MnOCl (P21/m); hybrid DFT (HSE06); calculated E_gap: 2.3 eV
LiAlTe2 (I-42d); G0W0 with spin-orbit coupling; calculated E_gap: 3.5 eV
TiNi6Zn (Cmmm); DFT (r2SCAN); calculated E_gap: 0.0 eV
Ga15Mo8SbO48 (Fmm2); r²SCANh; calculated E_gap: 0.7 eV
Cd2ZnTe2Se (Cmc21); DD-RSH-CAM with spin-orbit coupling; calculated E_gap: 2.0 eV
MgCdTeS (R3m); hybrid DFT (HSE06); calculated E_gap: 1.6 eV
Ca5Si2N6 (C2/m); hybrid DFT (HSE06); calculated E_gap: 3.7 eV
V3GeN (Cmcm); hybrid DFT (HSE06); calculated E_gap: 0.0 eV
Rb2PtC2 (P-3m1); an optimally tuned hybrid with spin-orbit coupling; calculated E_gap: 1.8 eV
Li4Fe3Cr3Sb2O16 (Cm); r²SCAN+U; calculated E_gap: 1.6 eV
Pt2Se3 (R-3m); hybrid DFT (HSE06); calculated E_gap: 0.0 eV
Al2SeS2 (I41md); G0W0 with spin-orbit coupling; calculated E_gap: 4.7 eV